Computed values

We ran HSE06+SOC on holes in Sr5Se4S [I4/mmm] and found that its S (300 K, doping 1e+18 cm⁻³) is 482 μV/K, its S (300 K, doping 1e+19 cm⁻³) is 290 μV/K, its S (300 K, doping 1e+20 cm⁻³) is 122 μV/K and its S (300 K, doping 1e+21 cm⁻³) is 36 μV/K.
We ran HSE06+SOC on electrons in Ca2NBr [R-3m] and found that its S (300 K, doping 1e+18 cm⁻³) is -531 μV/K, its S (300 K, doping 1e+19 cm⁻³) is -334 μV/K, its S (300 K, doping 1e+20 cm⁻³) is -152 μV/K and its S (300 K, doping 1e+21 cm⁻³) is -42 μV/K.
We ran r²SCAN+SOC on holes in full-Heusler Ba2AuSb (remark: The undoped crystal's own electrons and holes change the coefficient by 10 μV/K or more up to 10¹⁹ per cm³ at 900 K, and the second set's often at heavier doping and lower temperature too. Those values hang on the gap, and on giving electrons and holes the same relaxation time. r2SCAN usually makes a gap too narrow. HSE06 gives these bands a gap of 0.90 eV) and found that its S (300 K, doping 1e+18 cm⁻³) is 524 μV/K, its S (300 K, doping 1e+19 cm⁻³) is 328 μV/K, its S (300 K, doping 1e+20 cm⁻³) is 150 μV/K and its S (300 K, doping 1e+21 cm⁻³) is 66 μV/K.
When holes in strontium tungsten nitride SrWN3 [P1] is calculated with HSE06+SOC, the S (300 K, doping 1e+18 cm⁻³) is 675 μV/K, the S (300 K, doping 1e+19 cm⁻³) is 476 μV/K, the S (300 K, doping 1e+20 cm⁻³) is 281 μV/K and the S (300 K, doping 1e+21 cm⁻³) is 100 μV/K.